crystal	case	theory	remark	result
beryllium and zirconium co-doped AlN, rocksalt phase, at 25% and 25% of the cation sites, respectively	stress-free, one quasi-random Al24Be12Zr12N48 cell	DFT (PBEsol)	not checked against measurements	lattice parameter a 4.229 Å
Sr5Sn4O13 member of the Ruddlesden-Popper homologous series	stress-free, space group Cmc21, the ideal Ruddlesden-Popper cell's axes a ≤ b	DFT (PBEsol)	-	lattice parameter a 4.054 Å; b-axis lattice constant 4.054 Å; cell parameter along the c axis 36.758 Å; volume per f.u. 302.05 Å3
layered hexagonal GaN (layers constrained to be planar) doped with 18.8% Mg on the cation sublattice and charge-compensated by 6.25% vacancies on the N sublattice	stress-free, one quasi-random Ga39Mg9N45 cell	DFT-LDA	not checked against measurements	lattice parameter a 3.352 Å; unit-cell edge c 4.517 Å
sphalerite-type AlN with B and Y occupying 8.33% and 8.33% of the cation sublattice, respectively	stress-free, one quasi-random Al40B4Y4N48 cell	DFT-LDA	not checked against measurements	lattice parameter a 4.351 Å